Simulation summary

Compound	Symmetry	Case	Functional	Remark	Result
gas-phase ion-pair formation e⁻ + GaMe2(NCO) → GaMe2⁺ + NCO⁻ + e⁻	-	-	PBE0-D3(BJ)//ωB97X-D3(BJ)	not checked against measurements	thermodynamic threshold (T = 0 K) 7.12 eV
gaseous CrO2	-	name: chromium dioxide	B2GP-PLYP-D3(BJ)//ωB97X-D3(BJ)	this method's mean absolute error is over its lab check's limit; the double hybrid and the other functionals disagree; spin-contaminated	adiabatic ionisation energy 8.68 eV
amorphous InGaZnO4 (cooled at 3 K/ps)	-	O atom (bonded to 2 In and 2 Zn at 1.96 to 2.33 Å), defect-free, quenched sample 3	LAK on r2SCAN geometries	such values missed their lab check; a learned potential made the glass; the sign means little, as η is near 1	electric quadrupole coupling constant C_Q of the O-17 nucleus -2.07 MHz
bare Co(0001) slab	-	surface Co atom (bonded to H and 9 Co; level with the adsorbate-free surface's top heavy atom; one of 4 alike) beside reacted H2S (split into S (on Co) and 2 × H (on Co)), coverage 1.19 per nm²	r2SCAN+rVV10	other products may be lower	cobalt–hydrogen bond length 1.74 Å; min. Co-Co bond distance 2.40 Å; longest Co-Co bond distance 2.48 Å
one Rh atom on free-standing monolayer 1T-HfS2 with one S vacancy in the upper face	-	where it lands from below	r2SCAN+rVV10	-	Bader charge on the Rh atom -0.40 e; minimum Rh–S separation 2.29 Å; minimum Rh–Hf separation 2.67 Å
gas-phase dissociation Cu(nacnac)(CO) → Cu(nacnac) + CO	-	nacnac: N,N'-dimethyl-2,4-pentanediiminato	B2GP-PLYP-D3(BJ)//ωB97X-D3(BJ)	not checked against measurements	bond dissociation energy (BDE) at 0 K 1.56 eV
AsH3 adsorbed on the clean NiAl(110) surface	-	coverage 1.08 per nm², intact	r2SCAN+rVV10	at best metastable, as a reacted form is lower in r2SCAN+rVV10	q_ads (Bader, net) 0.12 e; work function change upon adsorption -0.69 eV
a-InGaZnO (In:Ga:Zn = 4:2:3)	-	In atom (with a share of the trapped electrons; neighbours O at 2.12, 2.13, 2.13 and 2.14 Å; nearest metal In at 2.89 Å; 2.88 Å from the defect) at interstitial H (charge -1; as a hydroxyl; nearest metals Zn at 2.4 Å, Zn at 2.4 Å, Ga at 2.5 Å, Zn at 2.6 Å and Ga at 2.8 Å)	r2SCAN	such values missed their lab check, which had only other elements; a learned potential made the glass; it may ionize in a larger cell; metals trap two of the electrons, and in HSE06 such forms are almost never as stable as charge +1	¹¹⁵In quadrupole coupling C_Q (eQV_zz/h) 217 MHz; EFG asymmetry parameter η 0.57
HfO2:Sn (polar orthorhombic, Pca2_1) with Sn on 6.25% of cation sites and 3.12% of O sites vacant, the vacancies uncompensated	-	stress-free, one quasi-random Hf30Sn2O62 cell, single domain, axis 1 the long one and 3 along the polarization as counted from fluorite	LDA	not checked against measurements	piezoelectric coefficient d33 -2.1 pm/V; piezoelectric coefficient d31 -2.1 pm/V; piezoelectric coefficient d32 -2.8 pm/V; piezoelectric coefficient d15 -2.4 pm/V; piezoelectric coefficient d24 7.2 pm/V; d33,f of a substrate-clamped film along the c axis -3.72 pm/V
N vacancy near the interface of SiO2 on Si3N4	-	3.6 Å into the amorphous Si3N4 from interface 2, at a site bonded to 3 Si, Fermi level at the VBM of amorphous Si3N4, against N2 molecules	r2SCAN	one site in one model; not checked against measurements	formation energy for a defect charge of 0 3.93 eV; formation energy for a defect charge of -1 6.24 eV
Si(100)-(2×1), with one OH and one H on each dimer, and every OH on the same side of the row	-	C atom (in C5H8O2; bonded to 3 H and C; one of 2 alike) of reacted acetylacetone (enol) (inserted into a surface Si-Si bond), coverage 0.85 per nm²	PBEsol ΔSCF on r2SCAN+rVV10 geometries	other products may be lower	C 1s core-electron binding energy (CEBE) from the adsorbate-free substrate's vacuum level on a scale anchored to one measured line 289.01 eV
*CH2 → *CH + *H on NiSi2(111) (Si-terminated)	-	-	r2SCAN+rVV10//rev-vdW-DF2	the same calculation in rev-vdW-DF2 missed its lab check	activation energy (E_a) relative to the adsorbed reactant state 1.66 eV
initially bare Al(111), after adsorbing 4.8 F per nm²	-	reaction F(g) → F(surface), 0.83 nm² cell	rev-vdW-DF2//r2SCAN+rVV10	r2SCAN+rVV10 missed its lab check; a rebuilt layer, which a real surface needn't reach	mean energy change of the reaction on going from zero to this coverage -5.55 eV
tetragonal SrTiO3	I4/mcm	vacancy of Ti, charge -3, spin 1/2, about C1 symmetry, nucleus: Sr with 12 O at 2.60 to 3.05 Å, 3.05 Å from the atom with the most spin, mean of 2 alike	r2SCAN on HSE06 geometries	this charge is never the stable one; some of the distortion may be the host's own; the isotropic part lacks core polarization	strontium-87 Fermi-contact hyperfine coupling 1.20 MHz; axial part (A∥ − A_iso)/2 of the ⁸⁷Sr hyperfine interaction -0.15 MHz
Si0.5Ge0.5(100)(2×1) with one Cl per dimer atom	-	etch step (*Si)SiCl3 → *SiCl + SiCl2(g) (SiCl2 leaving; once the site has reacted with 2 Cl2), 1.22 nm² cell	rev-vdW-DF2//r2SCAN+rVV10	not checked against measurements; includes the strain of a crowded layer; one random arrangement of the alloy	reaction energy to separated products at the most favourable site found 0.51 eV; surface reaction energy before product desorption 0.44 eV
F adsorbed on clean Ge(100)-p(2×2) with tilted dimers, 15.6 atoms/nm²	-	removal of one surface atom as GeF2(g), 1.28 nm² cell	HSE06//r2SCAN+rVV10	not checked against measurements; a rebuilt layer, which a real surface needn't reach; an upper bound	energy required for removal at the least strongly held site found, any ligands being taken from the surface 1.18 eV
the gas-phase dissociation CH2ClBr → CH2Cl + Br	-	-	CCSD(T)//ωB97X-D3(BJ)	not checked against measurements	bond dissociation energy (BDE) at 0 K 2.69 eV
gaseous FeI2(CO)4⁻	-	doublet, anion of: tetracarbonyldiiodoiron	ωB97X-D3(BJ)	-	largest C–Fe–I bond angle 91 deg; I–Fe–I valence angle 180 deg
amorphous indium-gallium oxide (1:1 In:Ga)	-	In atom (bonded to 6 O at 2.05 to 2.54 Å), defect-free, quenched sample 1	LAK on r2SCAN geometries	such values missed their lab check, which had only other elements; a learned potential made the glass	¹¹⁵In quadrupole coupling C_Q (eQV_zz/h) 289 MHz
free-standing (001) slab of polar orthorhombic (Pca21) Hf0.5Zr0.5O2 with 6 cation layers	-	polar axis c, Hf and Zr in alternate planes, with 1 × (O replaced by N on the positive face and H⁺ added on the negative face) per 26 Å² cell	r2SCAN+rVV10	not checked against measurements	Δd_1,2/d_bulk (cation layers counted from the positive-polarization face) -3.3 %; Δd_2,3/d_bulk (cation layers counted from the positive-polarization face) 1.0 %; Δd_3,4/d_bulk (cation layers counted from the positive-polarization face) -0.2 %; Δd_4,5/d_bulk (cation layers counted from the positive-polarization face) 0.5 %; Δd_5,6/d_bulk (cation layers counted from the positive-polarization face) -1.2 %
a-InGaZnO (In:Ga:Zn = 1:1:2) with one O atom replaced by N	-	at an O site originally bonded to Zn at 1.93 Å, Zn at 2.01 Å, In at 2.08 Å, Zn at 2.11 Å	HSE06 (relaxed in HSE06)	a learned potential made the glass; not checked against measurements, and a related check on crystals missed; one site in one model	ΔE_rxn of O vacancy filling (½N2 reference, charge 0 → -1, E_F = E_C, negative when favored) 1.39 eV; ΔE_rxn of O vacancy filling (½N2 reference, charge +2 → -1, E_F = E_C, negative when favored) 0.51 eV
gas-phase reaction YCp3(NMe3) → YCp3 + NMe3	-	-	a collision-limit estimate on PBE0-D3(BJ)	not checked against measurements; at the collision or kT/h limit	upper limit of log10 k∞ (k∞ in s⁻¹) at 200 °C 13.0; upper limit of log10 k∞ (k∞ in s⁻¹) at 300 °C 13.1
transition state for the gas-phase silylation reaction Ir(CH2CHCH2)(CO)3 + Si2H6 → Ir(SiH3)(CO)3 + SiH3CH2CHCH2	-	singlet path, step 2 of 2	ωB97X-D3(BJ)	-	imaginary frequency magnitude 322 1/cm; internuclear distance R(Ir–Si) of the additional bond between the two reactant fragments 2.59 Å; Mayer bond index of the additional Ir–Si bond joining the two reactants 0.38; net charge of the first reactant fragment from Hirshfeld population analysis 0.13 e
Al(CH3)2F(a) → Al(CH3)2(a) + F(a) on CoAl(110)-Al/Co	-	-	harmonic transition-state theory on optB88-vdW//rev-vdW-DF2	the same calculation in rev-vdW-DF2 missed its lab check on barriers	log10 of the rate constant of the forward reaction in s⁻¹ at 200 °C 7.7; log10 of the rate constant of the forward reaction in s⁻¹ at 300 °C 8.7; log10 of the rate constant of the forward reaction in s⁻¹ at 400 °C 9.4; log10 of the reverse rate constant in s⁻¹ at 300 °C, per site at unit coverages 12.0; log₁₀ of the surface reaction probability per collision from the gas phase at 300 °C 0.0
β-trisilicon tetranitride	P63/m	silver-for-silicon substitution, in its lowest form at each charge	HSE06	the supercell may bias an open shell's anisotropy; not checked against measurements	dΔE_f/dε for (001) in-plane biaxial strain (positive in tension), q = -2, ε_F = 0 at the VBM -318 meV/%; strain derivative of the defect formation energy for uniaxial stress along [100] (tensile strain positive), charge state -2, E_F at the VBM, minimum over defect orientations -155 meV/%; formation energy change per unit tensile strain under [100] uniaxial stress, highest value over orientations, q = -2, E_F at the valence band maximum -9 meV/%
m-HfO2(-111) surface without adsorbates	-	band of the Mo-O stretch of O bonded to Hf and Mo (the lower in wavenumber of 2 such; one mode per cell) at the reacting site after the step MoO2Cl2 → MoO2Cl* + Cl*, 1.3 nm² cell	r2SCAN+rVV10	the product may have lower forms	average bond length for the stretching mode 1.759 Å; axial component of the bond's Cartesian interatomic force constant 33.1 eV/Å²
organosilicate glass (SiCOH) with CH3/Si = 1 (Si22C22O33H66 model)	-	reaction Si-CH3 + HF → Si-F + CH4 of one molecule with one Si-CH3 bond, at one 1.84 Å bond picked as typical, with the attacked Si bonded to 3 O and 1 C, and the leaving C to 3 H and 1 Si at angles of 109°, 111° and 113° to the bond, with the molecule beside it, before it reacts	r2SCAN+rVV10	the glass is a bond-switching model	net Bader charge of the silicon atom under attack 3.15 e; net Bader charge on the departing C -0.78 e; Bader charge on the F atom of the molecule -0.80 e; net Bader charge on the transferring H 0.75 e
CH2CH adsorbed on Al-terminated theta-CuAl2(001)	-	-	rev-vdW-DF2	-	minimum adsorbate–surface C–Al distance 2.00 Å; adsorbate C–H bond length 1.11 Å; carbon–carbon bond length in the adsorbate 1.54 Å
amorphous In-Ga-Zn oxide (In:Ga:Zn = 3:1:1)	-	In atom (bonded to 5 O; 2.68 Å from the defect) at an O vacancy holding two H (charge +2; as one H on metal and a hydroxyl; the missing O was bonded to 2 In and 2 Zn; nearest metals In at 2.0 Å, Zn at 2.2 Å, In at 2.4 Å, Zn at 2.7 Å and Zn at 3.1 Å)	LAK on r2SCAN geometries	such values missed their lab check, which had only other elements; a learned potential made the glass	¹¹⁵In quadrupole coupling C_Q (eQV_zz/h) 236 MHz
process AsOF(g) + e⁻ → AsO(g) + F⁺(g) + 2e⁻	-	-	B2GP-PLYP-D3(BJ)//ωB97X-D3(BJ)	not checked against measurements	thermodynamic threshold (T = 0 K) 22.14 eV
Co solute at the Σ9 (111)/(-1-15)[1-10] asymmetric tilt GB in fcc Cu	-	one solute atom per 1.00 nm²	PBEsol	the same calculation in r2SCAN missed its lab check	solute segregation energy to the lowest-energy site from a substitutional site in bulk Cu (negative if bound) 0.06 eV
single Ta atom adsorbed at a close-packed step of W(110)	-	-	RPBE	-	step-foot site energy referenced to the terrace -0.664 eV